Calculated properties

Q: What does DFT (r2SCAN) give for NiPt14Sb [Cmmm]?
A: The mean atomic volume is 16 Å3/atom.

Task: estimate the r2SCAN+rVV10 shifted to the HSE06 gap result for monoclinic BiScCl6 [C2].
Answer: direct absorption onset at α = 1 μm⁻¹ 4.94 eV, calculated excess of the optical onset over the energy gap 0.04 eV, direct absorption onset at α = 10 μm⁻¹ 4.95 eV, α_dir(589 nm) 0.00 per μm and ideal solar cell efficiency for a 0.5 μm thick absorber with direct absorption only 0.0 %

Task: estimate the DFT (r2SCAN) result for ScMg3 [Fm-3m].
Answer: imaginary part of the interband dielectric function at 3 eV 9.5 and imaginary part of the interband dielectric function at 5 eV 3.8

Task: estimate the DFT (r2SCAN) result for orthorhombic LuNiGe2 [Immm].
Answer: worst-axis resistivity scaling figure of merit ρ0 × λ 29.7 ×10⁻¹⁶ Ω m²

Q: What does DFT (r2SCAN) give for tetragonal La3Zn2Ga [P4/mmm]?
A: The La–Zn nearest-neighbor distance is 3.23 Å and the La–Ga nearest-neighbor distance is 3.25 Å.

Q: What does r2SCAN+rVV10 give for monoclinic Rb2Ag2PuTe4 [C2/m]?
A: The splitting between the top valence band and the next same-spin band is 0.13 eV.

Q: What does DFT (r2SCAN) give for monoclinic Rb2PaF7 [C2/c]?
A: The splitting of the top two valence bands is 0.00 eV.

Task: estimate the DFT (r2SCAN) result for trigonal La6Ag2Zn [P-3m1].
Answer: width of the energy range where the principal components of Re ε differ in sign 0.00 eV and mean imaginary part of the interband dielectric function from 800 to 2500 nm 42

Q: What does r2SCAN+rVV10 give for triclinic Ag2HgF6 [P-1]?
A: The unsigned on-site spin magnetic moment (Ag, w/ SOC) is 0.46 μB.

Task: estimate the r2SCAN+rVV10 result for orthorhombic CeAm2Po3 [Immm].
Answer: partial DOS of Ce 5d states at EF per eV and Ce atom 0.58, partial DOS of Ce 4f states at EF per eV and Ce atom 2.11, partial DOS of Am 6d states at EF per eV and Am atom 0.32, partial DOS of Am 5f states at EF per eV and Am atom 0.099 and partial DOS of Po 6p states at EF per eV and Po atom 0.036

Task: estimate the hybrid DFT (HSE06) result for hexagonal La5Si3P [P6_3/mcm].
Answer: calculated band-gap energy 0.0 eV

Q: What does DFT (r2SCAN) give for orthorhombic MgCrFe2B4 [Pmmm]?
A: The formation energy from the elements is -0.2 eV/atom.

Q: What does DFT (r2SCAN) give for Fe3Al [Immm] (remark: metallic, and in good metals electrons carry most of the heat)?
A: The electronic contribution to the thermal conductivity (WF law, PBEsol, 300 K) is 29 W m-1 K-1, the Pugh's ductility index (B/G) is 2.39, the longitudinal sound velocity is 6.09 km/s, the transverse wave speed cT is 3.16 km/s, the mean sound velocity vm is 3.53 km/s, the Debye temperature θD is 457 K and the κL,min is 1.3 W m-1 K-1.

Task: estimate the DFT (r2SCAN) result for NaAcOSe [P4/nmm].
Answer: formation energy relative to the convex hull 16 meV per atom, cohesive energy (E_coh) 5.05 eV/atom, calculated density 6.28 g cm⁻³ and E_form (SOC) -2.558 eV/atom

Q: What does DFT (r2SCAN) give for cubic MnTeSe [F-43m]?
A: The Bader partial charge averaged over Mn sites is 1.01 e, the Bader partial charge averaged over Te sites is -0.29 e and the Bader partial charge averaged over Se sites is -0.71 e.

Q: What does DFT (r2SCAN) give for monoclinic Sc4Mo2Zn3C3 [C2/c]?
A: The plasma energy ħω_p is 2.06 eV, the square root of the mean-square Fermi velocity is 2.30 ×10⁵ m/s, the bulk resistivity × electron mean free path is 29.1 ×10⁻¹⁶ Ω m², the lowest plasma frequency ωp is 2.04 eV, the maximum plasma energy ħω_p is 2.12 eV and the figure of merit ρλ along the optimal transport axis is 26.4 ×10⁻¹⁶ Ω m².